Simulation summary

Cu4Zn2SiGeS8 (C2) | BEEF-vdW | hole effective mass (harmonic mean over directions) 0.758 m_0
In8AsP3Sb4 (C2) | LAK | hole effective mass (harmonic mean over directions) 0.118 m_0
XeF₂ (I4/mmm), -1.5% uniaxial strain along [001] | DFT (LDA) | hole effective mass (harmonic mean over directions) 1.131 m_0 | ΔE vs. the undeformed cell 0.901 meV atom⁻¹ | σ (uniaxial, tension positive) -0.939 GPa
Ta₂YLaO₈ (C2) | DFT (PBEsol) | hole effective mass (harmonic mean over directions) 2.083 m_0
GeSb₄S₇ (P-3m1), -0.75% biaxial strain in the (0001) plane | GLLB-SC | hole effective mass (harmonic mean over directions) 0.566 m_0
SnIn₂S₅ (P1) | SCAN | hole effective mass (harmonic mean over directions) 0.929 m_0
C₆Cl₄F₈N₂O₆ (P-1) | vdW-DF (remark: doubtful) | hole effective mass (harmonic mean over directions) 3.175 m_0
ULi₆O₆ (R-3m), +1% biaxial strain in the (0001) plane | PBEsol+U+SOC | hole effective mass (harmonic mean over directions) 2.479 m_0 | ΔE vs. the undeformed cell 1.271 meV atom⁻¹ | average in-plane stress (tensile positive) 1.789 GPa
GaS (R-3m), +2% biaxial strain in the (10-10) plane | rev-vdW-DF2 | hole effective mass (harmonic mean over directions) 0.419 m_0 | ΔE vs. the undeformed cell 3.298 meV atom⁻¹ | average in-plane stress (tensile positive) 1.337 GPa
K₂SeCl₄I₂ (I4/mmm) | DFT (LDA) | hole effective mass (harmonic mean over directions) 0.814 m_0
HfTiMo2O10 (P-1), +1.6% uniaxial strain along [001] | r2SCAN+rVV10 | hole effective mass (harmonic mean over directions) 0.692 m_0 | ΔE vs. the undeformed cell 2.964 meV atom⁻¹ | σ (uniaxial, tension positive) 4.155 GPa
PbCdNa₂O₄ (P2/m) | DFT (r2SCAN) (remark: doubtful) | hole effective mass (harmonic mean over directions) 1.744 m_0
ZnHgMgS₃ (P3m1) | WC | hole effective mass (harmonic mean over directions) 0.341 m_0
Sn2SiGeO8 (I-4m2) | DFT (r2SCAN) | hole effective mass (harmonic mean over directions) 2.714 m_0 | Hill-averaged shear modulus G_H 88.88 GPa | Young's modulus (Voigt–Reuss–Hill average) 234.3 GPa | C11 379.8 GPa | C12 81.65 GPa
InScMgSiO₆ (R3) | DFT (r2SCAN) (remark: doubtful) | hole effective mass (harmonic mean over directions) 2.922 m_0
SnGeSi4N8 (Pm), +0.5% uniaxial strain along [100] | DFT (r2SCAN) (remark: doubtful) | hole effective mass (harmonic mean over directions) 1.373 m_0
SiF₄ (C2/c) | MGGAC (remark: doubtful) | hole effective mass (harmonic mean over directions) 6.885 m_0
TlCsSe (P4/nmm) | hybrid DFT (HSE06) (remark: doubtful) | hole effective mass (harmonic mean over directions) 1.416 m_0
ordered Cd₂Ge₀.₅Si₀.₅O₄ (P2/m), on the lattice of Cd4SnSiO8 | hybrid DFT (HSE06) (remark: doubtful) | hole effective mass (harmonic mean over directions) 4.718 m_0
C4H10Se (P1) | optB88-vdW | hole effective mass (harmonic mean over directions) 5.030 m_0
TaLaO₄ (I4₁/a), at 15 GPa | DFT (r2SCAN) | hole effective mass (harmonic mean over directions) 2.079 m_0
Na2PbSiSe4 (I-42m) | DFT (PBEsol) | hole effective mass (harmonic mean over directions) 0.651 m_0
C₁₂H₁₆CdN₂S₈ (C2/m) | r2SCAN+D3(BJ) (remark: doubtful) | hole effective mass (harmonic mean over directions) 3.084 m_0
NiAs-type MgTe (P63/mmc), -0.5% uniaxial strain along [1-100] | DFT (PBEsol) | hole effective mass (harmonic mean over directions) 0.298 m_0 | ΔE vs. the undeformed cell 0.129 meV atom⁻¹ | σ (uniaxial, tension positive) -0.309 GPa